Simulation summary

1. wurtzite ZnSe (P63mc): r2SCAN κ_L along the highest-κ direction at 300 K (r2SCAN, BTE) 17.54 W/(m·K)
2. B3 beryllium telluride: r2SCAN κ_L along the highest-κ direction at 300 K (r2SCAN, BTE) 77.62 W/(m·K), increase in κ_L from natural abundance to isotopically pure at 300 K in r2SCAN 98.0 %
3. tetragonal Hg₂SnS₄ (I-42m): r2SCAN+rVV10 κ_L along the highest-κ direction at 300 K (r2SCAN, BTE) 0.92 W/(m·K)
4. zircon-type ScVO4 (I41/amd): r2SCAN κ_L along the highest-κ direction at 300 K (r2SCAN, BTE) 3.98 W/(m·K)